Task: estimate the HSE06 result for GaCoB2O6 (space group R-3) (spins alternating (10-10) planes).
Answer: largest local spin magnetic moment μ_spin 0.000 μ_B

Task: estimate the r2SCAN result for Li5HF4 (space group R-3m).
Answer: hole effective mass (harmonic mean over directions) 1.575 m0

Task: estimate the r2SCAN result for Pd2Ti (space group I4/mmm).
Answer: cell parameter a 3.248 Å, c-axis lattice parameter 8.690 Å, calculated density 9.442 g cm⁻³, average nearest-neighbor distance 2.672 Å, d_min(Ti–first shell) 2.672 Å and distance from Ti to its farthest first-shell neighbor 3.248 Å
In the lab, it shows a = 3.24, c = 8.48 Å (MoSi2 type).

Task: estimate the r2SCAN result for NiAs-type BaO (space group P63/mmc) (on the lattice of RaO).
Answer: average electron effective mass 0.62 m0
Experimentally, unstrained BaO (phase not stated) has an electron mass of 0.86 m_e (500 to 700 K, polaron, Hall mobility).